Computed values

Compound  System  Functional  Shortest O-Ru bond length between adsorbate and surface [Å]  Shortest C-Ru bond length between adsorbate and surface [Å]  Largest C-O bond length change, adsorbed minus free molecule [Å]  Largest C-H bond length change, adsorbed minus free molecule [Å]  Largest O-H bond length change, adsorbed minus free molecule [Å]
CH3COOH on the clean Ru(10-10) surface  coverage 1.09 per nm², intact  r²SCAN+rVV10  2.06  2.12  0.113  0.005  0.004